Simulation summary

At the HSE06 on r2SCAN geometries level, an O atom (bonded to 3 In and 1 Ga at 1.85 to 2.35 Å) in amorphous mixed oxide of indium, gallium and zinc in the atomic proportions 3:2:1 (quenched, defect-free, sample ID 5) (remark: such values missed their lab check; a learned potential made the glass) shows a quadrupole coupling C_Q of ¹⁷O of -2.83 MHz. At the r²SCAN level, an O atom (bonded to 3 Ga at 1.84 to 2.03 Å) (the higher in coupling of 2 such) in non-crystalline In-Ga oxide of metal composition In:Ga = 1:5 (quenched, defect-free, sample ID 3) (remark: such values missed their lab check; a learned potential made the glass) shows a quadrupole coupling C_Q of ¹⁷O of 5.35 MHz and a field-gradient asymmetry η of 0.13. According to r²SCAN, an O atom (bonded to 3 Ga; 3.79 Å from the defect) at interstitial H (charge +1; as a hydroxyl; nearest metals Ga at 2.4 Å, Ga at 2.4 Å, Ga at 2.7 Å, In at 3.1 Å and Ga at 3.1 Å) in amorphous mixed oxide of indium, gallium and zinc in the atomic proportions 1:4:1 (remark: such values missed their lab check; a learned potential made the glass) has a quadrupole coupling C_Q of ¹⁷O of 3.70 MHz and a field-gradient asymmetry η of 0.14. At the HSE06 on r2SCAN geometries level, an O atom (bonded to 2 In and 2 Zn; 2.62 Å from the defect) at an O vacancy (charge 0; the missing O was bonded to 2 In and 2 Zn; nearest metals In at 1.5 Å, Zn at 2.0 Å, In at 2.5 Å, Zn at 2.5 Å and Zn at 3.3 Å) in non-crystalline In-Zn oxide of metal composition In:Zn = 1:5 (remark: such values missed their lab check; a learned potential made the glass; includes a lasting rearrangement of the glass) shows a quadrupole coupling C_Q of ¹⁷O of 3.59 MHz. According to HSE06 on r2SCAN geometries, an O atom (bonded to 2 In and 1 Ga; 3.19 Å from the defect) at an O vacancy (charge +2; the missing O was bonded to 3 In; nearest metals In at 2.2 Å, In at 2.3 Å, In at 2.4 Å, Ga at 3.6 Å and Ga at 3.8 Å) in non-crystalline In-Ga oxide of metal composition In:Ga = 3:1 (remark: such values missed their lab check; a learned potential made the glass; includes a lasting rearrangement of the glass) has a quadrupole coupling C_Q of ¹⁷O of 5.04 MHz. At the r²SCAN level, an O atom (neighbours Zn at 1.96 Å (which has 4 O), Zn at 1.96 Å (4 O), Zn at 1.98 Å (4 O), In at 2.14 Å (6 O); 2.92 Å from the defect) at an O vacancy holding one H (charge -1; as H on metal; the missing O was bonded to 2 In and 2 Zn; nearest metals Zn at 1.7 Å, Zn at 1.9 Å, In at 2.4 Å, Zn at 2.5 Å and Ga at 3.2 Å) in amorphous mixed oxide of indium, gallium and zinc in the atomic proportions 3:1:1 (remark: such values missed their lab check; a learned potential made the glass; it may ionize in a larger cell; metals trap two of the electrons, and in HSE06 such forms are almost never as stable as charge +1; includes a lasting rearrangement of the glass) shows a quadrupole coupling C_Q of ¹⁷O of 2.97 MHz and a field-gradient asymmetry η of 0.17. At the LAK on r2SCAN geometries level, an O atom (bonded to 3 In and 1 Zn; 3.69 Å from the defect) at an O vacancy (charge +2; the missing O was bonded to 2 In and 1 Zn; nearest metals Zn at 2.2 Å, In at 2.3 Å, In at 2.4 Å, Zn at 2.7 Å and In at 3.0 Å) in amorphous mixed oxide of indium, gallium and zinc in the atomic proportions 3:1:2 (remark: such values missed their lab check; a learned potential made the glass; includes a lasting rearrangement of the glass) shows a quadrupole coupling C_Q of ¹⁷O of -1.52 MHz. At the HSE06 on r2SCAN geometries level, an O atom (bonded to 2 In and 2 Zn; 3.45 Å from the defect) at interstitial H (charge -1; as a hydroxyl; nearest metals Zn at 2.3 Å, In at 2.6 Å, Ga at 2.8 Å, In at 2.9 Å and Zn at 3.0 Å) in amorphous mixed oxide of indium, gallium and zinc in the atomic proportions 5:1:3 (remark: such values missed their lab check; a learned potential made the glass; it may ionize in a larger cell; metals trap two of the electrons, and in HSE06 such forms are almost never as stable as charge +1; the sign means little, as η is near 1) shows a quadrupole coupling C_Q of ¹⁷O of 0.55 MHz.